Computed values

When the Te_Se⁰ defect in SnWS₂TeSe (P3m1, trigonal) (pure-element reservoirs, 24-atom supercell) is calculated with rVV10, the formation energy is 0.48 eV. When the Se_S⁰ defect (site 3 of 3) in Zr₂S₃Se (P3m1, trigonal) (pure-element reservoirs, 54-atom supercell) is calculated with optB88-vdW (remark: doubtful: it includes the strain energy of another functional's geometry), the formation energy is 0.66 eV. We ran DFT (PBE) on the Oᵢ⁰ defect in LiH₂OBr (Cmcm, orthorhombic) (pure-element reservoirs, 40-atom supercell) and found that its formation energy is 0.54 eV. When the Hᵢ⁰ defect in Sc₂Ni₂SnTe (R3m, rhombohedral) (pure-element reservoirs, 24-atom supercell) is calculated with DFT (PBEsol), the formation energy is 0.38 eV. We ran PET-OMAD-S (machine-learned potential) on a neutral Li interstitial in ZnGeP2 (P-4m2) (32-atom cell, from the pure elements) and found that its formation energy is -0.56 eV. When the Sb_In⁰ defect in InGaAsSb (Pmm2, orthorhombic) (pure-element reservoirs, 32-atom supercell) is calculated with PET-OMat-S+D3(BJ) (machine-learned potential), the formation energy is 1.35 eV. When the Liᵢ⁰ defect in Pb₇S₂Te₅ (C2/m, monoclinic) (pure-element reservoirs, 42-atom supercell) is calculated with DFT (PBEsol) (remark: doubtful), the formation energy is -0.21 eV. We ran MACE-MPA-0+D3(BJ) (machine-learned potential) on the V_S⁰ defect (site 3 of 4) in W₃MoS₈ (Pmm2, orthorhombic) (pure-element reservoirs, 24-atom supercell) and found that its formation energy is 3.48 eV. When the Cᵢ⁰ defect in LuThAl₆ (P6̄m2, hexagonal) (pure-element reservoirs, 24-atom supercell) is calculated with r²SCAN+SOC (remark: doubtful: it includes the strain energy of another functional's geometry), the formation energy is 1.03 eV. When the V_O⁰ defect (site 4 of 5) in Pb₂TiHfO₆ (Pmm2, orthorhombic) (pure-element reservoirs, 30-atom supercell) is calculated with DFT-LDA, the formation energy is 5.17 eV. We ran DFT (PBE) on the Hᵢ⁰ defect in manganese diboride (MnB₂) (P6/mmm, hexagonal) (supercell size: 24 atoms, chemical potential limit: B-rich) (remark: doubtful: it includes the strain energy of another functional's geometry) and found that its formation energy is 2.29 eV. When a neutral Cu interstitial in LiYS2 (R-3m) (28-atom cell, from the pure elements) is calculated with DFT (PBEsol), the formation energy is 1.29 eV.